Computed values

[RPBE//rev-vdW-DF2] the reaction Zn(acac)* → Zn* + acac* on Pt(111), acac: acetylacetonate: ETS − EIS, with the adsorbed reactant as initial state = 1.15 eV
[optB88-vdW//rev-vdW-DF2] the reaction C2H2* → CHC* + H* on Al-terminated D023-ZrAl3(110) (remark: the same calculation in rev-vdW-DF2 missed its lab check): ETS − EIS, with the adsorbed reactant as initial state = 1.61 eV, transition-state energy relative to the gas-phase reactant = -0.87 eV
[optB88-vdW//rev-vdW-DF2] reaction Ru(hfac)2(CO)2* → Ru(CF3C(O)CC(CF3)O)(hfac)(CO)2* + H* on Ru(0001) precovered with 3.8 NH per nm², 1.59 nm² cell, hfac: hexafluoroacetylacetonate (remark: the same calculation in rev-vdW-DF2 missed its lab check on clean surfaces' barriers): ETS − EIS, with the adsorbed reactant as initial state = 0.92 eV, ΔΔE_TS (covered − clean, each vs. gas phase) = 0.21 eV
[optB88-vdW//rev-vdW-DF2] reaction Hf(MeCp)(CH3)* → Hf(MeCp)* + CH3* on Hf/N-terminated HfN(100) (remark: the same calculation in rev-vdW-DF2 missed its lab check): ETS − EIS, with the adsorbed reactant as initial state = 1.18 eV
[r2SCAN+rVV10//rev-vdW-DF2] reaction Ni(cyclo[C(CHCH3)CHCHCHCH])* → Ni* + cyclo[C(CHCH3)CHCHCHCH]* on Ni/Si-terminated NiSi(010) (axes b < a < c) (remark: the same calculation in rev-vdW-DF2 missed its lab check; a bond is so stretched that an adsorbate may be little more than its pieces; the barrier may be far too high, as the path may not begin at the reactant's lowest pose; the path may not begin at the reactant's pose): ETS − EIS, with the adsorbed reactant as initial state = 1.06 eV
[r2SCAN+rVV10//rev-vdW-DF2] dissociation of adsorbed CH2C(CH)O into adsorbed CHC(CH)O and H on the Al/Ru-terminated RuAl(110) surface (remark: the same calculation in rev-vdW-DF2 missed its lab check; the slab's lower magnetic state isn't used): ETS − EIS, with the adsorbed reactant as initial state = 1.00 eV
[RPBE//rev-vdW-DF2] CH3CH2I* dissociation to C2H5* + I* on I/Rh(111) with an initial coverage of 5.0 I atoms/nm², 1.01 nm² cell (remark: the reactant is unbound in this method, so this means little): ETS − EIS, with the adsorbed reactant as initial state = 1.05 eV
[r2SCAN+rVV10//rev-vdW-DF2] Al(CH2CHCH2)(CH3)2(ads) → Al(CH3)2(ads) + CH2CHCH2(ads) on Ni2Al3(10-11) with Al termination (remark: the same calculation in rev-vdW-DF2 missed its lab check): ETS − EIS, with the adsorbed reactant as initial state = 0.29 eV, transition-state energy relative to the gas-phase reactant = -2.09 eV
[rev-vdW-DF2] the reaction MoH2Cp2* → MoH2(Cp)* + (Cp)* on Mo(110) (remark: this method missed its lab check; an adsorbate's ring lies on the surface, and has nearly left its metal; it probably has a faster way to split): ETS − EIS, with the adsorbed reactant as initial state = 0.31 eV
[optB88-vdW//rev-vdW-DF2] the reaction tmm* → CH2CCH2* + CH2* on Al-terminated NiAl(100), tmm: trimethylenemethane (remark: the same calculation in rev-vdW-DF2 missed its lab check): ETS − EIS, with the adsorbed reactant as initial state = 2.00 eV
[RPBE//rev-vdW-DF2] reaction Al(dmap)I2* → AlI2* + dmap* on Al/Cu-terminated η2-CuAl(001) (axes b < c < a), dmap: 1-dimethylamino-2-propoxide: ETS − EIS, with the adsorbed reactant as initial state = 0.71 eV, transition-state energy relative to the gas-phase reactant = -0.01 eV
[r2SCAN+rVV10//rev-vdW-DF2] loss of one H atom from adsorbed N2H4 to the Ir(111) surface, leaving NH2NH* and H*, at a chlorine precoverage of 7.8 atoms per nm², 1.03 nm² cell (remark: the same calculation in rev-vdW-DF2 missed its lab check on clean surfaces' barriers; the layer rearranges into a higher form than its reference, and a lower one may exist; the barrier may be too high, as the path starts above the reactants' lowest state; the search may have missed a lower arrangement of the layer): ETS − EIS, with the adsorbed reactant as initial state = 1.86 eV
[r2SCAN+rVV10//rev-vdW-DF2] reaction Al(CH3CH(CH2)CH3)2(acac)* → Al(CH3CH(CH2)CH3)(acac)* + CH3CH(CH2)CH3* on Al/Cu-terminated θ-CuAl2(101), acac: acetylacetonate (remark: the same calculation in rev-vdW-DF2 missed its lab check): ETS − EIS, with the adsorbed reactant as initial state = 0.36 eV, transition-state energy relative to the gas-phase reactant = -0.96 eV
[r2SCAN+rVV10//rev-vdW-DF2] CoH(PF3)4* dissociation to Co(PF3)4* and H* on the Co/Si-terminated CoSi(100) surface at a preadsorbed Cl coverage of 6.4 nm⁻², 1.56 nm² cell (remark: the same calculation in rev-vdW-DF2 missed its lab check on clean surfaces' barriers; the slab's lower magnetic state isn't used): ETS − EIS, with the adsorbed reactant as initial state = 1.21 eV, transition-state energy relative to the gas-phase reactant = 0.61 eV
[RPBE//rev-vdW-DF2] bond scission in Ni(CH2CHCH2)2* to give Ni(CH2CHCH2)* and CH2CHCH2* on Si-terminated NiSi2(111) with a pre-existing Ni adlayer of 15.6 atoms per nm², 1.15 nm² cell (remark: an adsorbed state may be short-lived; an earlier saddle may be higher; the top lies below the separated reactants or products): ETS − EIS, with the adsorbed reactant as initial state = -0.14 eV
[r2SCAN+rVV10//rev-vdW-DF2] dissociation of SiI2* into SiI* and I* on Si-terminated hexagonal MoSi2(10-11) (remark: the same calculation in rev-vdW-DF2 missed its lab check; the surface itself rearranges): ETS − EIS, with the adsorbed reactant as initial state = 0.16 eV
[optB88-vdW//rev-vdW-DF2] the reaction C6H6* → cyclo[CCHCHCHCHCH]* + H* on Si-terminated tetragonal WSi2(112) precovered with 14.5 Si per nm², 1.24 nm² cell (remark: the same calculation in rev-vdW-DF2 missed its lab check on clean surfaces' barriers; the layer rearranges into a lower form than its reference; an adsorbed state may be short-lived; the search may have missed a lower arrangement of the layer): ETS − EIS, with the adsorbed reactant as initial state = 1.10 eV
[r2SCAN+rVV10//rev-vdW-DF2] F loss from SiF2I* to give SiFI* and F* on the Si-terminated (210) facet of HfSi (axis convention b < c < a) (remark: the same calculation in rev-vdW-DF2 missed its lab check): ETS − EIS, with the adsorbed reactant as initial state = 0.46 eV